Simulation summary

Crystal  System  Theory  Remark  ΔEB(C 1s) relative to O-bonded C in CO gas [eV]
surface of dried amorphous SiO2, with exposed Si atoms under strain and 1.4 free OH per square nanometre  C atom (in CO; bonded to O, and to O and Si of the surface) of reacted CO (inserted into a surface Si-O bond), θ = 0.69 nm⁻²  HSE06 ΔSCF on r²SCAN+rVV10 geometries  not checked against measurements; one small patch, and a learned potential made the glass; the surface is metastable, as it has a lower form; other products may be lower; less sure, as electrons probably drifted into a level that the hole pulls down  -1.79